First-principles data

r²SCAN+rVV10 gives the reaction butanal → C4H8O* (in which its C bonds to the surface's N) on bare TiN(100) (1.16 nm² cell) a d_TS(C–N) of the bond formed in the reaction of 2.08 angstrom and a lower bound on the imaginary frequency of the transition state of 239 cm-1.